{"formula": "wurtzite gallium(III) nitride", "case": "Pd replacing Ga, charge -1, spin 1, about Cs symmetry, nucleus: Ga with 4 N at 1.90 to 1.96 Å, 3.24 Å from the atom with the most spin, mean of 2 alike", "xc": "DD-PBE0 on HSE06 geometries", "nuclear quadrupole coupling constant (NQCC) of gallium-69 [MHz]": -12.9, "spin-up minus spin-down electron count in the atom's Voronoi cell [electrons]": 0.002}
{"formula": "β-Ga2O3", "sg": "C2/m", "case": "Ca on Ga's site next to Hf on Ga's site, charge +1, spin 1/2, on the Ga site with 6 O at a mean 2.00 Å and the Ga site with 6 O at a mean 2.00 Å, about C1 symmetry, nucleus: Ga with 6 O at 1.93 to 2.07 Å, 2.07 Å from the atom with the most spin", "xc": "HSE06", "nuclear quadrupole coupling constant (NQCC) of gallium-69 [MHz]": 14.9, "quadrupolar asymmetry parameter η_Q": 0.63, "spin-up minus spin-down electron count in the atom's Voronoi cell [electrons]": -0.005, "l = 0 projected spin population in the atom's PAW sphere [electrons]": -0.003, "spin-up minus spin-down p occupation in the atom's PAW sphere [electrons]": -0.005}